Q: What does r2SCAN on r2SCAN+rVV10 geometries give for a surface Al atom (bonded to F and 3 O, and to N of the adsorbate; 1.5 Å below the adsorbate-free surface's top heavy atom) beside intact adsorbed SiMe3(NMe2) on amorphous Al2O3 with 7.2 F per nm² (coverage 0.90 per nm²) (remark: one small patch, and a learned potential made the glass; the surface is metastable, as it has a lower form; a bond of the surface opens)?
A: The initial-state Bader charge of Al (no core hole) is 2.51 e and the final-state partial charge on Al from Bader analysis, including the charge of the core hole is 2.90 e.